Simulation summary

formula  system  functional  remark  result
Br-Si(111) surface with each top Si atom singly terminated  etch step (*Si)3SiBr + NH3(g) → (*Si)3Si(NH2) + HBr(g) (NH3 replacing Br), lateral cell size: 1.15 nm²  HSE06-D3(BJ)//r2SCAN+rVV10 with a ωB97M-V cluster correction  not checked against measurements  adsorption energy ΔE_ads of the unreacted species (more negative = more strongly bound) -0.15 eV; energy of reaction for infinitely separated reactants and products 0.44 eV; final-state energy relative to the separated reactants (products still adsorbed) 0.19 eV; E_des of the gaseous product 0.25 eV
hydroxylated α-Al2O3(0001) slab carrying 15.3 bridging OH groups per square nanometre  reaction O-H* + Ti(C5Me5)(OMe)3 → O-Ti(C5Me5)(OMe)2* + MeOH (first ligand exchange), computational cell spanning 1.37 nm^2  r2SCAN+rVV10  not checked against measurements  binding energy of the reactant to the surface (negative if bound) -1.12 eV; reaction energy from separated reactants to separated products at the most favorable site found -0.14 eV
SiO2(101) (α-cristobalite, 4.9 single silanols/nm²)  reaction Ga-O-H* + SiCl4 → Ga-O-SiCl3* + HCl (next cycle's ligand exchange; following O-H* + GaMe3 → O-GaMe2* + CH4 and then O-GaMe2* + H2O → O-GaMe(OH)* + CH4 and then O-GaMe(OH)* + H2O → O-Ga(OH)2* + CH4; the grafted Ga is bonded to one O and one OH of the surface), computational cell spanning 1.63 nm^2  RPBE//r2SCAN+rVV10  not checked against measurements; the starting surface has a lower form  binding energy of the reactant to the surface (negative if bound) 0.23 eV; energy of reaction ΔE_r (reactants and products both separated) -0.27 eV; reaction energy from separated reactants to separated products at the most favorable site found -0.21 eV; energy change on going from infinitely separated reactants to surface-bound products, before any desorb -0.24 eV; ΔE_des (gaseous product) -0.03 eV
(0001)-oriented beta-Si3N4 with surface concentrations of 6.0 NH2/nm2 and 6.0 NH/nm2  reaction N-H* + Ti(OEt)4 → N-Ti(OEt)3* + EtOH (first ligand exchange), computational cell spanning 1.50 nm^2  HSE06-D3(BJ)//r2SCAN+rVV10 with a ωB97M-V cluster correction  not checked against measurements  binding energy of the reactant to the surface (negative if bound) -1.16 eV; energy of reaction ΔE_r (reactants and products both separated) -0.08 eV; energy change on going from infinitely separated reactants to surface-bound products, before any desorb -0.66 eV; ΔE_des (gaseous product) 0.58 eV
H-Ge(110) surface with each top Ge atom singly terminated  etch step (*Ge)(*GeH)2GeCl + HCl(g) → (*GeH)2GeCl2 + *GeH (HCl breaking the Ge-Ge back bond), lateral cell size: 1.36 nm²  r2SCAN+rVV10  not checked against measurements  adsorption energy ΔE_ads of the unreacted species (more negative = more strongly bound) -0.22 eV; energy change on forming the product from the separated reactants -0.10 eV
m-ZrO2(-111) fluorinated to 18.0 F per nm²  ligand transfer F* + Ga(CH3)3 → CH3* + GaF(CH3)2, which hands CH3 to a top Zr atom (originally bonded to 5 F and 3 O), in-plane supercell area: 1.33 nm2  r2SCAN+rVV10  not checked against measurements; the starting site has a lower form; the surface is metastable, as it has a lower form  adsorption energy E_ads prior to reaction, with negative values for exothermic adsorption -0.57 eV; reaction energy at infinite separation of both reactants and products 0.96 eV; E(adsorbed products) − E(separated reactants) -0.47 eV; E_des(product) 1.43 eV